Simulation summary

PBEsol gives intermetallic V3Pd4 [P6/mmm, No. 191] an electronic density of states near the Fermi level (within about 0.4 eV) of 0.889 states/eV per atom.

PBEsol gives a neutral Ga vacancy (10-fold site) in CuGa5 [I4/mcm] (24-atom cell) (remark: doubtful) an electronic density of states near the Fermi level (within about 0.4 eV) of 0.289 states/eV per atom.

r2SCAN gives a neutral Hf vacancy (site 2 of 2) in Hf3Rh2NiInAl2 [Cm] (27-atom cell) an electronic density of states near the Fermi level (within about 0.4 eV) of 0.555 states/eV per atom.

HSE06 gives a neutral Vac(Zr) center in intermetallic ZrVRh6 [P4/mmm, No. 123] (cell size N_atoms = 32) an electronic density of states near the Fermi level (within about 0.4 eV) of 0.624 states/eV per atom.

LDA gives Zr substituting for Au in Pd2Au [I4/mmm] (1 in 9) an electronic density of states near the Fermi level (within about 0.4 eV) of 1.014 states/eV per atom.

LDA predicts that V3Ag2SbS6 [P31m] has an electronic density of states near the Fermi level (within about 0.4 eV) of 0.538 states/eV per atom.

HSEsol predicts that Li substituting for Ni in Ni3Si [Pm-3m] (1 in 24) has an electronic density of states near the Fermi level (within about 0.4 eV) of 0.256 states/eV per atom.

r2SCAN gives a Mn(Ni) center in intermetallic Pd3Ni [I4/mmm, No. 139] (site fraction 1/8) an electronic density of states near the Fermi level (within about 0.4 eV) of 1.136 states/eV per atom, a spin polarization P close to the Fermi level of -52.50 %, a net magnetic moment of the simulation cell (spin only) of 17.75 μ_B and a highest spin magnetic moment among all atomic sites of 4.185 μ_B.

GFN1-xTB (tight binding) predicts that a neutral V(Si) center (site 5 of 5) in Si5C [P2/m, No. 10] (cell size N_atoms = 48) has an electronic density of states near the Fermi level (within about 0.4 eV) of 0.190 states/eV per atom.

r2SCAN gives a Si(Ge) center in barium iridium germanide BaIrGe [P4/nmm, No. 129] (site fraction 1/16) an electronic density of states near the Fermi level (within about 0.4 eV) of 0.537 states/eV per atom.

TM predicts that Mn substituting for V (site 1 of 2) in V3Cr5 [Cmmm] (1 in 12) has an electronic density of states near the Fermi level (within about 0.4 eV) of 0.706 states/eV per atom.

r2SCAN gives Co5Ni3Ag2 [P3m1] an electronic density of states near the Fermi level (within about 0.4 eV) of 0.757 states/eV per atom, a spin polarization P close to the Fermi level of -64.50 % and a highest spin magnetic moment among all atomic sites of 1.915 μ_B.

r2SCAN gives an Au(Cu) center in intermetallic YCu4Al2 [I4/mmm, No. 139] (site fraction 1/16) an electronic density of states near the Fermi level (within about 0.4 eV) of 0.345 states/eV per atom.

rev-vdW-DF2 gives Ta substituting for Nb in TiNb2Mo3 [P4/mmm] (1 in 8) an electronic density of states near the Fermi level (within about 0.4 eV) of 1.026 states/eV per atom.

PBEsol predicts that Zr substituting for Hf (next to 1 C and 5 N) in Hf2Ti3CN4 [I4mm] (10% Zr) has an electronic density of states near the Fermi level (within about 0.4 eV) of 0.355 states/eV per atom.

r2SCAN+D3(BJ) gives ordered TaTe1.25S0.75 [Pm, No. 6] an electronic density of states near the Fermi level (within about 0.4 eV) of 0.539 states/eV per atom.